| Compound | Case | Functional | Remark | Result |
|---|---|---|---|---|
| α-quartz SiO2(0001) surface with 9.7 geminal OH groups per nm² | etch step (*O)2SiF2 + HCl(g) + H2O(g) → (*O)SiClF2 + *OH + H2O(g) (HCl breaking the Si-O back bond, with H2O as the proton's relay), 1.44 nm² cell | transition-state theory on HSE06-D3(BJ)//r2SCAN+rVV10 with a ωB97M-V cluster correction | r2SCAN+rVV10 missed its lab check on barriers; a higher saddle may lie on the way; a proton is already shared or passed in the adsorbed state; the products lie above the transition state; the saddle covers only a later part of the step | log base 10 of the per-second reaction rate constant of the adsorbed species at 25 °C -16.7; log base 10 of the per-second reaction rate constant of the adsorbed species at 250 °C -4.3; log base 10 of the per-second reaction rate constant of the adsorbed species at 600 °C 2.3 |
| β-Si3N4(0001) surface with 6.0 NH2/nm² and 6.0 NH/nm² | reaction Al-N-H* + TaCl5 → Al-N-TaCl4* + HCl (next cycle's ligand exchange; following N-H* + AlMe3 → N-AlMe2* + CH4 and then N-AlMe2* + NH3 → N-AlMe(NH2)* + CH4 and then N-AlMe(NH2)* + NH3 → N-Al(NH2)2* + CH4; the grafted Al is bonded to one N and two NH2 of the surface), 1.50 nm² cell | transition-state theory on r2SCAN+rVV10 | this method missed its lab check on barriers; a higher saddle may lie on the way; other bonds change too; the products lie above the transition state | base-10 log of the elementary-step rate constant, in s⁻¹, from the adsorbed initial state at 100 °C 2.9; base-10 log of the elementary-step rate constant, in s⁻¹, from the adsorbed initial state at 200 °C 5.2; base-10 log of the elementary-step rate constant, in s⁻¹, from the adsorbed initial state at 300 °C 6.7; base-10 log of the elementary-step rate constant, in s⁻¹, from the adsorbed initial state at 400 °C 7.7 |